native oxide of molybdenum, modeled as amorphous MoO3 with 4.1 OH per nm², reaction Ru(EtCp)2 → C14H17Ru* + H* (by C-H scission; Ru(EtCp)2 = bis(ethylcyclopentadienyl)ruthenium) at a full inhibitor layer of aniline (bound by aniline + OH* → C6H6N* + H2O; 2.7 per nm²), less one molecule per cell,, 1.46 nm² surface unit cell
functional: r2SCAN+rVV10
remark: not checked against measurements; from a constrained structure, not a true saddle; one patch of a glass that a learned potential made
apparent barrier (transition state vs. separated reactants): 0.24 eV
ETS − EIS, with the adsorbed state as initial state (IS): 1.21 eV
inhibitor-induced shift in transition-state energy (inhibited minus uninhibited surface, each at its best site): 0.19 eV

bare W(110) surface, reaction MoO2Br2 → MoO2Br* + Br* at a full inhibitor layer of aniline (bound by aniline → C6H6N* + ½ H2; 2.7 per nm²), less one molecule per cell,, 1.48 nm² surface unit cell
functional: rev-vdW-DF2//r2SCAN+rVV10
remark: not checked against measurements
apparent barrier (transition state vs. separated reactants): -5.05 eV
ETS − EIS, with the adsorbed state as initial state (IS): 0.22 eV
inhibitor-induced shift in transition-state energy (inhibited minus uninhibited surface, each at its best site): -0.02 eV
reaction energy from the separated reactants to the adsorbed products: -5.15 eV

bare TiN(100) surface, reaction Ru(tmm)(CO)3 → Ru(tmm)(CO)2* + CO* (Ru(tmm)(CO)3 = tricarbonyl(trimethylenemethane)ruthenium) at a full inhibitor layer of pinacolborane (bound by HBpin → HBpin*; 2.2 per nm²), less one molecule per cell,, 1.78 nm² surface unit cell
functional: r2SCAN+rVV10
remark: not checked against measurements; an unconfirmed saddle; its electronic state is in doubt; the inhibitors move aside, over an unknown barrier
apparent barrier (transition state vs. separated reactants): -0.68 eV
ETS − EIS, with the adsorbed state as initial state (IS): 0.51 eV
inhibitor-induced shift in transition-state energy (inhibited minus uninhibited surface, each at its best site): 0.09 eV

bare cubic TaN(100), distorted, reaction MoO2Cl2 → MoO2Cl* + Cl* at a full inhibitor layer of bis(dimethylamino)dimethylsilane (bound by SiMe2(NMe2)2 → SiC4H12N* + C2H6N*; 1.3 per nm²), less one molecule per cell,, 1.54 nm² cell
functional: optB88-vdW//r2SCAN+rVV10
remark: not checked against measurements; its electronic state is in doubt; the ideal slab's distortion is peculiar to this cell
apparent barrier (transition state vs. separated reactants): -5.51 eV
ETS − EIS, with the adsorbed state as initial state (IS): 0.67 eV
inhibitor-induced shift in transition-state energy (inhibited minus uninhibited surface, each at its best site): -0.44 eV

amorphous HfO2 with 6.7 OH per nm², reaction [C3H7O]* + Hf(NMe2)4 → NMe2* + [C3H7O]Hf(NMe2)3 (Hf(NMe2)4 = tetrakis(dimethylamido)hafnium) at a full inhibitor layer of isopropanol (bound by iPrOH + OH* → C3H7O* + H2O; 5.0 per nm²), 1.19 nm² cell
functional: r2SCAN+rVV10
remark: not checked against measurements; from a constrained structure, not a true saddle; one patch of a glass that a learned potential made; the top may be a constrained point on the way into the layer
apparent barrier (transition state vs. separated reactants): 1.70 eV

amorphous Ta2O5 with 4.7 OH per nm², reaction [C4H10O3P]* + Ru(tmm)(CO)3 → [C4H10O3P]Ru(tmm)(CO)2* + CO (Ru(tmm)(CO)3 = tricarbonyl(trimethylenemethane)ruthenium) at a full inhibitor layer of butylphosphonic acid (bound by BuPO3H2 + OH* → PC4H10O3* + H2O; 4.7 per nm²), 1.27 nm² cell
functional: r2SCAN+rVV10
remark: not checked against measurements; a higher saddle may lie on the way; from a constrained structure, not a true saddle; one patch of a glass that a learned potential made; the slab has a lower form
apparent barrier (transition state vs. separated reactants): 2.26 eV
ETS − EIS, with the adsorbed state as initial state (IS): 2.81 eV

bare Cu(111), reaction [C6H6N]* + Si2Cl6 → Cl* + [C6H6N]Si(SiCl3)Cl2 at a full inhibitor layer of aniline (bound by aniline → C6H6N* + ½ H2; 5.4 per nm²), less one molecule per cell,, 1.48 nm² cell
functional: rev-vdW-DF2//r2SCAN+rVV10
remark: not checked against measurements; a higher saddle may lie on the way; a lower path may exist; from a constrained structure, not a true saddle; the top may be a constrained point on the way into the layer
apparent barrier (transition state vs. separated reactants): 2.39 eV

bare Ru(0001) surface, reaction [C5H7O2]* + HfCp2Me2 → Me* + [C5H7O2]Hf(C5H5)2Me* (HfCp2Me2 = bis(cyclopentadienyl)dimethylhafnium) at a full inhibitor layer of acetylacetone (enol) (bound by Hacac → C5H7O2* + ½ H2; 2.5 per nm²), less one molecule per cell,, 1.57 nm² surface unit cell
functional: optB88-vdW//r2SCAN+rVV10
remark: not checked against measurements; from a constrained structure, not a true saddle
apparent barrier (transition state vs. separated reactants): -0.38 eV
ETS − EIS, with the adsorbed state as initial state (IS): 0.74 eV

bare Mo(110), reaction MoO2Cl2 → MoOCl2* + O* at a full inhibitor layer of CF3C2H4SH (bound by CF3C2H4SH → C3H4SF3* + ½ H2; 5.9 per nm²), less one molecule per cell,, 1.54 nm² cell
functional: r2SCAN+rVV10
remark: not checked against measurements; the inhibitors move aside, over an unknown barrier; the reference layer relaxed to a lower form; the top may be a constrained point on the way into the layer
apparent barrier (transition state vs. separated reactants): 0.36 eV
inhibitor-induced shift in transition-state energy (inhibited minus uninhibited surface, each at its best site): 5.52 eV

methylated a-SiO2 slab modeling SiOCH, bearing 2.8 Si-CH3 groups and 1.4 OH groups per nm², reaction O-[C3H9Si]* + AlH3(NMe3) → O-AlH2(NMe3)* + [C3H9Si]H (AlH3(NMe3) = trihydrido(trimethylamine)aluminium) at a full inhibitor layer of (dimethylamino)trimethylsilane (bound by SiMe3(NMe2) + H* → SiC3H9* + C2H7N; 0.7 per nm²), 1.45 nm² surface unit cell
functional: optB88-vdW//r2SCAN+rVV10
remark: not checked against measurements; an unconfirmed saddle; one patch of a glass that a learned potential made; the slab may have a lower form
apparent barrier (transition state vs. separated reactants): 0.13 eV
ETS − EIS, with the adsorbed state as initial state (IS): 0.83 eV

ZnO(0001) (wurtzite, hydroxylated, bridging OH 5.6/nm²), reaction O-H* + Hf(NMe2)4 → O-Hf(NMe2)3* + HNMe2 (Hf(NMe2)4 = tetrakis(dimethylamido)hafnium) at a full inhibitor layer of (dimethylamino)trimethylsilane (bound by SiMe3(NMe2) + H* → SiC3H9* + C2H7N; 2.8 per nm²), 1.44 nm² surface unit cell
functional: optB88-vdW//r2SCAN+rVV10
remark: not checked against measurements; the polar slab has an unscreened field
apparent barrier (transition state vs. separated reactants): 2.44 eV
ETS − EIS, with the adsorbed state as initial state (IS): 3.20 eV
inhibitor-induced shift in transition-state energy (inhibited minus uninhibited surface, each at its best site): 5.33 eV
reaction energy from the separated reactants to the adsorbed products: 1.65 eV
ΔE_rxn (separated reactants → separated products): 0.92 eV

native oxide of Co metal (wurtzite CoO(0001) model, 5.7 bridging OH groups per nm²), reaction Ru(tmm)(CO)3 → C7H5O3Ru* + H* (by C-H scission, and then H2O leaves to the gas; Ru(tmm)(CO)3 = tricarbonyl(trimethylenemethane)ruthenium) at a full inhibitor layer of butylphosphonic acid (bound by BuPO3H2 → PC4H10O3* + H*; 2.8 per nm²), 1.40 nm² surface unit cell
functional: rev-vdW-DF2//r2SCAN+rVV10
remark: not checked against measurements; from a constrained structure, not a true saddle; the highest top is that of the by-product's leaving; this method nearly closes the oxide's gap
apparent barrier (transition state vs. separated reactants): 2.43 eV
ETS − EIS, with the adsorbed state as initial state (IS): 2.95 eV
energy of an earlier top, at which the bonds change (relative to the separated reactants): 1.87 eV

Cu2O(100) with 5.6 bridging OH per nm² (a model of copper's native oxide), carrying the product of O-H* + Ru(dmpd)2 → O-Ru(dmpd)* + Hdmpd, reaction Ru(dmpd)* + H2 → RuH* + Hdmpd, 1.43 nm² cell
functional: optB88-vdW//r2SCAN+rVV10
remark: not checked against measurements; a spin crossing wasn't calculated; the precursor's own reaction is doubtful; the reference surface relaxed to a lower form
apparent barrier (transition state vs. separated reactants): 0.10 eV

bare Co(0001), reaction [C4H9O3P]H* + Hf(NMe2)4 → [C4H9O3P]Hf(NMe2)3* + HNMe2 (Hf(NMe2)4 = tetrakis(dimethylamido)hafnium) at a full inhibitor layer of butylphosphonic acid (bound by BuPO3H2 → PC4H10O3* + ½ H2; 5.4 per nm²), 1.47 nm² cell
functional: r2SCAN+rVV10
remark: not checked against measurements; a structure isn't fully relaxed; from a constrained structure, not a true saddle
apparent barrier (transition state vs. separated reactants): 3.36 eV
ETS − EIS, with the adsorbed state as initial state (IS): 3.94 eV

amorphous RuO2 film on Ru(0001) bearing 3.8 OH/nm² (model of the native oxide on Ru), reaction Ru(chd)(CO)3 → Ru(chd)(CO)2* + CO* (Ru(chd)(CO)3 = tricarbonyl(1,3-cyclohexadiene)ruthenium), 1.57 nm² surface unit cell
functional: rev-vdW-DF2//r2SCAN+rVV10
remark: r2SCAN+rVV10 missed its lab check on barriers; its electronic state is in doubt; one patch of a glass that a learned potential made
apparent barrier (transition state vs. separated reactants): 0.13 eV

bare Rh(111) surface, reaction Hf(NMe2)4 → C8H23HfN4* + H* (by C-H scission; Hf(NMe2)4 = tetrakis(dimethylamido)hafnium) at a full inhibitor layer of (dimethylamino)trimethylsilane (bound by SiMe3(NMe2) → SiC5H14N* + ½ H2; 2.0 per nm²), 0.99 nm² surface unit cell
functional: optB88-vdW//r2SCAN+rVV10
remark: not checked against measurements; its electronic state is in doubt; r2SCAN+rVV10's magnetism here may be an artefact
apparent barrier (transition state vs. separated reactants): -0.27 eV
ETS − EIS, with the adsorbed state as initial state (IS): 0.99 eV
inhibitor-induced shift in transition-state energy (inhibited minus uninhibited surface, each at its best site): 2.53 eV
reaction energy from the separated reactants to the adsorbed products: -0.72 eV

m-ZrO2(-111) hydroxylated with 4.5 bridging OH nm⁻², reaction O-H* + MoO2(acac)2 → O-MoO(OH)(acac)2* (MoO2(acac)2 = bis(acetylacetonato)dioxomolybdenum), 1.33 nm² surface unit cell
functional: ωB97M-V//r2SCAN+rVV10
remark: r2SCAN+rVV10 missed its lab check on barriers; crowded by its periodic images
apparent barrier (transition state vs. separated reactants): -0.36 eV

(2×1)-reconstructed Si(100) with each dimer capped by one OH and one H (OH groups all on the same side of the row), reaction O-[C3H9Si]* + HfCl4 → O-HfCl3* + [C3H9Si]Cl at a full inhibitor layer of (dimethylamino)trimethylsilane (bound by SiMe3(NMe2) + H* → SiC3H9* + C2H7N; 3.4 per nm²), 1.18 nm² surface unit cell
functional: HSE06-D3(BJ)//r2SCAN+rVV10
remark: not checked against measurements; from a constrained structure, not a true saddle
apparent barrier (transition state vs. separated reactants): 2.94 eV
ETS − EIS, with the adsorbed state as initial state (IS): 3.35 eV

a-Al2O3 with a surface OH coverage of 7.2 per nm², reaction O-H* + InCp → O-In* + CpH (InCp = (cyclopentadienyl)indium) at a full inhibitor layer of aniline (bound by aniline + OH* → C6H6N* + H2O; 4.5 per nm²), 1.11 nm² surface unit cell
functional: r2SCAN+rVV10
remark: not checked against measurements; one patch of a glass that a learned potential made; the slab has a lower form
apparent barrier (transition state vs. separated reactants): 1.65 eV
ETS − EIS, with the adsorbed state as initial state (IS): 2.00 eV
inhibitor-induced shift in transition-state energy (inhibited minus uninhibited surface, each at its best site): 1.79 eV
reaction energy from the separated reactants to the adsorbed products: 0.16 eV
ΔE_rxn (separated reactants → separated products): 0.46 eV

NH2/NH-terminated amorphous Si3N4 (4.3 NH2/nm², 4.3 NH/nm²), reaction N-H* + Hf(NMe2)4 → N-Hf(NMe2)3* + HNMe2 (Hf(NMe2)4 = tetrakis(dimethylamido)hafnium) at a full inhibitor layer of benzoic acid (bound by PhCOOH + NH2* → C7H5O2* + NH3; 4.3 per nm²), 1.16 nm² surface unit cell
functional: rev-vdW-DF2//r2SCAN+rVV10
remark: not checked against measurements; from a constrained structure, not a true saddle; its edge-sharing tetrahedra may be unusually reactive; one patch of a glass that a learned potential made; the slab has a lower form
apparent barrier (transition state vs. separated reactants): 7.68 eV
ETS − EIS, with the adsorbed state as initial state (IS): 8.35 eV
inhibitor-induced shift in transition-state energy (inhibited minus uninhibited surface, each at its best site): 8.31 eV

unpassivated (111)-oriented CoSi2 with a terminal Si-Co-Si trilayer, reaction Ru(tmm)(CO)3 → Ru(tmm)(CO)2* + CO* (Ru(tmm)(CO)3 = tricarbonyl(trimethylenemethane)ruthenium) at a full inhibitor layer of (dimethylamino)trimethylsilane (bound by SiMe3(NMe2) → SiC5H14N* + H*; 2.7 per nm²), less one molecule per cell,, 1.10 nm² surface unit cell
functional: optB88-vdW//r2SCAN+rVV10
remark: not checked against measurements; the top may be a constrained point on the way into the layer
apparent barrier (transition state vs. separated reactants): 0.43 eV
inhibitor-induced shift in transition-state energy (inhibited minus uninhibited surface, each at its best site): 1.83 eV

bare Pt(111) surface, reaction MoO2(acac)2 → MoO2(acac)* + acac* (MoO2(acac)2 = bis(acetylacetonato)dioxomolybdenum), 1.67 nm² surface unit cell
functional: RPBE//r2SCAN+rVV10
remark: r2SCAN+rVV10 missed its lab check on barriers; a lower path may exist; a structure isn't fully relaxed; its electronic state is in doubt; the saddle covers only part of the step
apparent barrier (transition state vs. separated reactants): 2.63 eV

hydroxylated hexagonal La2O3(0001), with 10.0 OH per nm², reaction [C4H9S]* + MoO2Cl2 → Cl* + [C4H9S]MoO2Cl at a full inhibitor layer of butanethiol (bound by BuSH + OH* → C4H9S* + H2O; 5.8 per nm²), 1.20 nm² cell
functional: r2SCAN+rVV10
remark: not checked against measurements; from a constrained structure, not a true saddle; the constraint may raise the top; the slab has a lower form; the surface has many forms, and lower ones may exist
apparent barrier (transition state vs. separated reactants): 0.81 eV
ETS − EIS, with the adsorbed state as initial state (IS): 1.13 eV

a-TiO2 with a surface OH coverage of 4.1 per nm², reaction O-H* + TiCl4 → O-TiCl3* + HCl at a full inhibitor layer of acetylacetone (enol) (bound by Hacac + OH* → C5H7O2* + H2O; 2.0 per nm²), 1.46 nm² surface unit cell
functional: r2SCAN+rVV10
remark: not checked against measurements; from a constrained structure, not a true saddle; one patch of a glass that a learned potential made; the products lie above the transition state
apparent barrier (transition state vs. separated reactants): -0.74 eV
inhibitor-induced shift in transition-state energy (inhibited minus uninhibited surface, each at its best site): 0.34 eV